Simulation summary

Calculations on amorphous Bi69La22Ti9 oxide with r²SCAN (remark: a learned potential made the glass) yield a static relative permittivity ε_r of 24.851. With r²SCAN, we obtain for Bi₂₃.₆La₁₆.₄O₆₀ glass (remark: a learned potential made the glass) a static relative permittivity ε_r of 23.707.